Simulation summary

When ordered W0.5Mo0.5Se0.75Te1.25 (P3m1) (+0.8% biaxial strain in the (0001) plane) is calculated with rev-vdW-DF2, the calculated direct band gap is 0.176 eV. When Sb3AsSe3 (R3m) (+2.4% uniaxial strain along [1-100]) is calculated with HSE06 hybrid DFT, the calculated direct band gap is 1.788 eV. When AlB3N4 (P-43m) (+4.5% uniaxial strain along [111], other dimensions held) is calculated with HSE06@PBE, the calculated direct band gap is 4.872 eV. We ran HSE06 hybrid DFT on ScGa2AlO6 (Cm) (+1.5% biaxial strain in the (100) plane) and found that its calculated direct band gap is 4.349 eV.